Simulation summary

At the r2SCAN+rVV10 level, a CaBi<sub>2</sub>F<sub>12</sub>(001) slab (space group P-1) (top layer F, then F and BiF, from the bulk band edges) shows an ionization potential of 11.09 eV.
According to r2SCAN with HSE06 band edges, a Zr self-interstitial in strontium hexafluorozirconate (space group Cmme) (remark: further charges may be stable) has a zero phonon line (hole capture at charge +3) of 4.37 eV, a relaxation energy (hole capture at charge +3) of 1.70 eV, a mean phonon energy (hole capture at charge +3) of 51 meV, a lower bound on the Huang Rhys factor (hole capture at charge +3) of 33.2, a classical barrier to nonradiative capture (hole capture at charge +3) of 1.05 eV and an emission peak if radiative (hole capture at charge +3) of 2.67 eV.